DFT results

Q: What does HSE06 on r2SCAN geometries give for Si-site Au impurity at the 30-degree Shockley partial dislocation in cubic silicon (Si) in Fd-3m (Burgers vector 1/6⟨112⟩, line along ⟨110⟩, glide plane (111), core structure: glide set, with its core atoms paired along the line, one defect per 15.4 Å of line) (remark: the same calculation in r2SCAN missed its lab check)?
A: The defect–dislocation binding energy for q = 0, positive for attraction is 1.38 eV and the defect–dislocation binding energy for q = -1, positive for attraction is 1.61 eV.

Q: What does dielectric-dependent r2SCAN hybrid on r2SCAN geometries give for Ge substituting for Ga at an a-type threading edge dislocation (TED) in hexagonal gallium(III) nitride (GaN) in P63mc (Burgers vector 1/3⟨11-20⟩, line along [0001], glide plane (1-100), core structure: 5/7 ring, one defect per 10.4 Å of line) (remark: the same calculation in r2SCAN missed its lab check in Si)?
A: The defect–dislocation binding energy for q = +1, positive for attraction is 0.86 eV.

Q: What does r2SCAN on PBEsol geometries give for ruthenium replacing molybdenum at the 71-degree mixed (1/2)⟨111⟩ dislocation in cubic molybdenum (Mo) in Im-3m (Burgers vector b = 1/2⟨111⟩, ξ = ⟨111⟩, glide on (110), linear defect density of 1 per 8.1 Å) (remark: this method missed its lab check in other metals)?
A: The dislocation binding energy Eb (Eb > 0 means attraction) is 0.77 eV.

Task: estimate the HSE06 on r2SCAN geometries result for V_Si at the Si core of the basal-plane 30° Shockley partial in hexagonal silicon carbide (SiC) in P63mc (4H polytype, Burgers vector 1/3⟨1-100⟩, line along ⟨11-20⟩, glide plane (0001), core structure: glide set, with its core atoms paired along the line, one defect per 12.3 Å of line) (remark: the same calculation in r2SCAN missed its lab check in Si; a neighbour fills the vacancy at the core or in the bulk).
Answer: binding energy to the dislocation (positive = attractive) at a Fermi level 0.72 eV above the VBM 1.98 eV and binding energy to the dislocation (positive = attractive) at a Fermi level 2.96 eV above the VBM 2.62 eV

Q: What does dielectric-dependent r2SCAN hybrid on r2SCAN geometries give for S_As substitutional defect in the As core of a pure-edge Lomer dislocation in cubic gallium(III) arsenide (GaAs) in F-43m (Burgers vector 1/2⟨110⟩, line along ⟨110⟩, glide plane (001), core structure: 5/7 ring, one defect per 16.0 Å of line) (remark: the same calculation in r2SCAN missed its lab check in Si; includes the potential of a charged line, which depends on the cell; the crystal between the cell's cores is strongly sheared)?
A: The defect–dislocation binding energy for q = +1, positive for attraction is 0.38 eV.

Q: What does RPBE on PBEsol geometries give for Zr solute substituting for W at the edge dislocation with Burgers vector 1/2⟨111⟩ in cubic tungsten (W) in Im-3m (Burgers vector b = 1/2⟨111⟩, ξ = ⟨112⟩, glide on (110), linear defect density of 1 per 7.7 Å) (remark: the same calculation in r2SCAN missed its lab check)?
A: The dislocation binding energy Eb (Eb > 0 means attraction) is 1.20 eV.

Task: estimate the HSE06 on r2SCAN geometries result for Ge-site Sn impurity at the 90-degree Shockley partial dislocation in cubic germanium (Ge) in Fd-3m (Burgers vector 1/6⟨112⟩, line along ⟨110⟩, glide plane (111), core structure: glide set, with the single-period reconstruction, one defect per 16.1 Å of line) (remark: the same calculation in r2SCAN missed its lab check in Si; an electronic state is unsure).
Answer: defect–dislocation binding energy for q = 0, positive for attraction 0.35 eV

Q: What does DFT-PBEsol give for a vacant Rh lattice site at the 1/2⟨110⟩ 60° dislocation in cubic metallic rhodium (Rh) in Fm-3m (Burgers vector b = 1/2⟨110⟩, ξ = ⟨110⟩, glide on (111), linear defect density of 1 per 8.0 Å) (remark: the same calculation in r2SCAN missed its lab check in other metals)?
A: The dislocation binding energy Eb (Eb > 0 means attraction) is 0.87 eV.

Task: estimate the DFT-PBEsol result for Si on Al's site at the 1/2⟨110⟩ edge dislocation in Al in Fm-3m (Burgers vector 1/2⟨110⟩, line along ⟨112⟩, glide plane (111), one defect per 9.8 Å of line) (remark: the same calculation in r2SCAN missed its lab check).
Answer: dislocation binding energy Eb (Eb > 0 means attraction) 0.16 eV